According to rev-vdW-DF2//r²SCAN+rVV10, octafluorocyclobutane adsorbed on bare wurtzite ZnO(10-10) (non-dissociative adsorption, θ = 0.75 nm⁻²) (remark: not checked against measurements) has an adsorption energy (negative if bound) of -0.38 eV.

According to r²SCAN+rVV10, adsorbed O2 on a hydroxylated α-Al2O3(1-102) slab with 4.1 terminal OH and 4.1 bridging OH per square nanometre (non-dissociative adsorption, θ = 0.82 nm⁻²) (remark: not checked against measurements) has an adsorption energy (negative if bound) of -0.25 eV.

According to rev-vdW-DF2, adsorbed HCOOH on Ru(0001) bearing 1.3 preadsorbed 2,4-dimethylpentadienyl (dmpd) groups per nm² (1.59 nm² cell, dmpd: 2,4-dimethylpentadienyl) (remark: this method missed its lab check on clean surfaces) has an adsorption energy (negative if bound) of -0.79 eV.

According to r²SCAN+rVV10//rev-vdW-DF2, IrF6 adsorbed on the Ir(111) surface precovered with 7.8 × 10^14 O atoms/cm² (slab area 1.03 × 10⁻¹⁴ cm² per cell) (remark: the same calculation in rev-vdW-DF2 missed its lab check on clean surfaces) has an adsorption energy (negative if bound) of -2.15 eV and a change in adsorption energy from the clean surface (positive if weaker) of 0.76 eV.